Computed values

Compound & Symmetry & Functional & Elastic constant (C11) [GPa] & Elastic constant (C12) [GPa] & Elastic constant (C13) [GPa] & Elastic constant (C33) [GPa] & Elastic constant (C44) [GPa] & Elastic constant (C14) [GPa] \\
\hline
LaCuF$_{6}$ & R$\bar{3}$ & r²SCAN & 38.3 & 2.9 & 17.2 & 59.6 & 31.6 & -11.6 \\